At the RPBE level, PtAl2 (space group Fm-3m) (fluorite-type structure, in shear on (111) along [1-10], other stresses relaxed) (remark: past the first instability in r2SCAN) shows a true shear stress τ at γ = 10.5% of 2.67 GPa, a true shear stress τ at γ = 11.4% of 2.74 GPa, a true shear stress τ at γ = 12.2% of 2.73 GPa and a true shear stress τ at γ = 14% of 2.46 GPa.
At the RPBE level, cubic CoFe (space group No. 221) (sheared along [-1-11] on (112), cell otherwise free to relax) shows a true shear stress τ at γ = 18.7% of 7.43 GPa, a true shear stress τ at γ = 21% of 7.28 GPa and a true shear stress τ at γ = 24.5% of 6.46 GPa.
According to PBEsol, AlAs (space group F-43m) (in shear on (110) along [001], other stresses relaxed) has a true shear stress τ at γ = 21% of 10.8 GPa, a true shear stress τ at γ = 24.5% of 12.3 GPa, a true shear stress τ at γ = 26.2% of 13.0 GPa and a true shear stress τ at γ = 26.7% of 13.1 GPa.
According to RPBE, tetragonal TiAl (space group No. 123) (CuAu-type (L1₀), relaxed shear in the (111)[11-2] slip system) has a true shear stress τ at γ = 1.4% of 0.70 GPa, a true shear stress τ at γ = 3.5% of 1.65 GPa, a true shear stress τ at γ = 7% of 2.82 GPa and a true shear stress τ at γ = 10.5% of 3.75 GPa.